DFT results

Crystal & System & Method & Remark & Δ‡G at 25 °C (greatest increase from the reactants or any preceding local minimum) [kJ/mol] \\
\hline
attack of H$_3$PO$_4$(aq) that breaks the Si–N bond of Si(OH)$_3$-NHSi(NH$_2$)$_3$ (a cluster representing silicon nitride) & 3 further explicit waters, etchant at 1 mol/L, an alternative to the lowest path found, associative path & ωB97M-V/SMD//B3LYP-D4 & this method missed its lab check; ωB97M-V's Si-N barriers are far below those from measured etch rates & 55.4 \\
the aqueous oxidation of the In-P bond of In(OH)2(H2O)-PH2 (a cluster model of InP) by H2O2 & 2 further explicit waters, etchant at 1 mol/L, an alternative to the lowest path found, multistep oxidation & LC-ωPBE-D3(BJ)/SMD//B3LYP-D4 & this method missed its lab check; the metal has fewer neighbors than in many solids, so may react far more easily than its film; the metal may hold too few waters; ωB97M-V's barriers on metals are below measured ones & 161.4 \\